First-principles data

We ran PET-MAD (a learned potential) on the Mo Σ13(320) GB (configuration 2) with the atoms at its large-volume site and its small-volume site each replaced by S and found that its average segregation energy per defect is -2.08 eV and its grain boundary excess volume is 0.852 Å.
We ran PET-MAD (a learned potential) on the Σ17(530) GB of Cu with S inserted in cavity 1 and found that its average segregation energy per defect is -0.739 eV and its grain boundary excess volume is 0.627 Å.
When a (10-11) grain boundary in Ru with C for its tight atom is calculated with PET-MAD (a learned potential), the average segregation energy per defect is 0.0304 eV and the grain boundary excess volume is 0.546 Å.
When Rh Σ11(113) GB + N (interstitial, site 1) is calculated with r2SCAN meta-GGA, the average segregation energy per defect is -0.0609 eV, the grain boundary energy (GBE) is 0.42 J/m² and the grain boundary excess volume is 0.580 Å.
When a Σ3(111) grain boundary in Rh with S for its roomy atom and S for its tight atom, in a 2-fold cell is calculated with PET-MAD (a learned potential), the average segregation energy per defect is -0.874 eV, the grain boundary energy (GBE) is -2.19 J/m² and the grain boundary excess volume is 1.92 Å.
When the S-doped Ru (11-22) grain boundary (dopant at interstitial position 2, large-volume Ru site vacant) is calculated with PET-MAD (a learned potential), the average segregation energy per defect is -1.33 eV, the grain boundary energy (GBE) is 0.262 J/m² and the grain boundary excess volume is 0.645 Å.
We ran PET-MAD (a learned potential) on the Rh Σ11(113) grain boundary with P substituted at the tight site in a 2-fold supercell and found that its average segregation energy per defect is -0.291 eV, its grain boundary energy (GBE) is 0.237 J/m² and its grain boundary excess volume is 0.737 Å.
When a (10-11) grain boundary in Ru with O in hole 1 is calculated with PET-MAD (a learned potential), the average segregation energy per defect is -1.12 eV, the grain boundary energy (GBE) is -0.962 J/m² and the grain boundary excess volume is 0.573 Å.
We ran PET-MAD (a learned potential) on a Σ17(410) grain boundary in Mo, second form, with C in hole 2 and its tight atom taken out and found that its average segregation energy per defect is -2.35 eV, its grain boundary energy (GBE) is 1.27 J/m² and its grain boundary excess volume is 0.385 Å.
When a Σ17(410) grain boundary in Cu with vacancies at both the loose site and the tight site is calculated with PET-MAD (a learned potential, grain ang: 12.5, relaxed ang: 9), the average segregation energy per defect is -0.735 eV and the grain boundary excess volume is 0.455 Å.
When a Σ5(210) grain boundary in Ir with O in hole 2 and F for its roomy atom and B for its tight atom, in a 2-fold cell is calculated with PET-MAD (a learned potential), the average segregation energy per defect is -0.84 eV, the grain boundary energy (GBE) is 0.163 J/m² and the grain boundary excess volume is 1.35 Å.
When a (20-23) grain boundary in ruthenium where S occupies void 1 and C occupies void 3 is calculated with PET-MAD (a learned potential), the average segregation energy per defect is -0.98 eV, the grain boundary energy (GBE) is 0.481 J/m² and the grain boundary excess volume is 0.664 Å.